{"formula": "AlN(0001), with three F for every four top Al atoms", "case": "surface Al atom (bonded to 3 N, and to C of the adsorbate; 1.8 Å below the adsorbate-free surface's top heavy atom) beside reacted InMe3 (split into C2H6In (on Al and F) and CH3 (on Al)), coverage 1.00 per nm²", "xc": "r2SCAN+rVV10", "remark": "the slab has an unscreened polarization field; other products may be lower", "shortest Al–N bond length [angstrom]": 1.85, "longest Al-N bond distance [angstrom]": 1.88, "Al(surface)-C(adsorbate) bond distance [angstrom]": 2.35}